First-principles data

Crystal; Case; Method; Remark; log₁₀ of the uptake rate on bare Si relative to that on Al2O3 (T = 400 °C); log₁₀ of the uptake rate on bare Si relative to that on Al2O3 (T = 500 °C); log₁₀ of the uptake rate on bare Si relative to that on Al2O3 (T = 600 °C)
clean silicon (100) with p(2×2) buckled dimers versus amorphous Al2O3 with OH groups at a density of 7.2 nm⁻²; initial uptake of SiCl4 with no inhibitor, precursor partial pressure 10 Pa; transition-state theory on r²SCAN+rVV10 (no better than guessing on published processes); "this method missed its lab check on sticking probabilities; first steps on ideal surfaces, not a film's selectivity; one patch of a glass that a learned potential made; the slab has a lower form; this approach missed its lab check on selectivity; uptake on Al2O3 may be too high; uptake on bare Si may be too low"; -3.3; -2.9; -2.5